According to EAM (force field), WCo5Pt6 [Cmmm] has a lowest q = 0 optical phonon frequency ν_opt (minus sign if imaginary) of 77.80 cm⁻¹.
According to GGA-PBEsol, ZrMnPt2 [I-4m2] has a lowest q = 0 optical phonon frequency ν_opt (minus sign if imaginary) of 114.9 cm⁻¹.
According to SevenNet-0 (machine-learned potential), VMo8 [I4/mmm] has a lowest q = 0 optical phonon frequency ν_opt (minus sign if imaginary) of 91.23 cm⁻¹.
At the PET-MAD-S 1.6 (machine-learned potential) level, Pd5Al6 [C2/m] shows a lowest q = 0 optical phonon frequency ν_opt (minus sign if imaginary) of 98.45 cm⁻¹.
According to GGA-PBEsol, Ag5In4 [P-1] has a lowest q = 0 optical phonon frequency ν_opt (minus sign if imaginary) of 43.54 cm⁻¹.
According to PET-MAD-S 1.6 (machine-learned potential), MgZr3 [R-3m] has a lowest q = 0 optical phonon frequency ν_opt (minus sign if imaginary) of 44.11 cm⁻¹.
According to GGA-PBEsol, CaMg5Ag2 [Immm] has a lowest q = 0 optical phonon frequency ν_opt (minus sign if imaginary) of 80.54 cm⁻¹.
According to GGA-PBEsol, Pt5Cu6Zn [Immm] has a lowest q = 0 optical phonon frequency ν_opt (minus sign if imaginary) of 75.69 cm⁻¹.
At the PET-OMat-S (machine-learned potential) level, La6Co2Pd [P-31m] shows a lowest q = 0 optical phonon frequency ν_opt (minus sign if imaginary) of 32.45 cm⁻¹.
At the PET-MAD-S 1.6 (machine-learned potential) level, SnGe8C [R3m] shows a lowest q = 0 optical phonon frequency ν_opt (minus sign if imaginary) of 38.75 cm⁻¹.
According to GGA-PBEsol, MgTiNi [P4/nmm] has a lowest q = 0 optical phonon frequency ν_opt (minus sign if imaginary) of 106.8 cm⁻¹.
According to PET-MAD-S 1.6+D3(BJ) (machine-learned potential), LiCaGaF6 [P312] has a lowest q = 0 optical phonon frequency ν_opt (minus sign if imaginary) of 137.0 cm⁻¹.
According to SevenNet-l3i5 (machine-learned potential), Sc4C2F [R-3m] has a lowest q = 0 optical phonon frequency ν_opt (minus sign if imaginary) of 58.94 cm⁻¹.
According to PET-MAD-S 1.6+D3(BJ) (machine-learned potential), GeBiTe3 [P-31m] has a lowest q = 0 optical phonon frequency ν_opt (minus sign if imaginary) of 29.45 cm⁻¹.
According to PET-OMAD-S (machine-learned potential), CaAuCuGe2 [I-4m2] has a lowest q = 0 optical phonon frequency ν_opt (minus sign if imaginary) of 21.23 cm⁻¹.
At the SevenNet-l3i5 (machine-learned potential) level, Ni3Te2Se4 [C2/m] shows a lowest q = 0 optical phonon frequency ν_opt (minus sign if imaginary) of 51.83 cm⁻¹.
At the PET-OMat-S (machine-learned potential) level, Nb2V2C3 [C2/m] shows a lowest q = 0 optical phonon frequency ν_opt (minus sign if imaginary) of 178.2 cm⁻¹.
At the PET-OMAD-S+D3(BJ) (machine-learned potential) level, Li4ZnN2 [R-3m] shows a lowest q = 0 optical phonon frequency ν_opt (minus sign if imaginary) of 211.6 cm⁻¹.
According to MACE-MPA-0 (machine-learned potential), TaNb5Mo6 [Immm] has a lowest q = 0 optical phonon frequency ν_opt (minus sign if imaginary) of 122.7 cm⁻¹.
At the PET-OMat-S (machine-learned potential) level, MgSc2N [P63/mmc] shows a lowest q = 0 optical phonon frequency ν_opt (minus sign if imaginary) of 38.04 cm⁻¹.
At the GGA-PBEsol level, Zr3Se2 [I4/mmm] shows a lowest q = 0 optical phonon frequency ν_opt (minus sign if imaginary) of 82.15 cm⁻¹.
According to SevenNet-0 (machine-learned potential), VPtB [Cmcm] has a lowest q = 0 optical phonon frequency ν_opt (minus sign if imaginary) of 70.26 cm⁻¹.
At the PET-OMAD-S (machine-learned potential) level, Pd6AgZn2 [Fmmm] shows a lowest q = 0 optical phonon frequency ν_opt (minus sign if imaginary) of 85.55 cm⁻¹.
According to SevenNet-l3i5 (machine-learned potential), LiVF4 [Cmmm] has a lowest q = 0 optical phonon frequency ν_opt (minus sign if imaginary) of 69.35 cm⁻¹.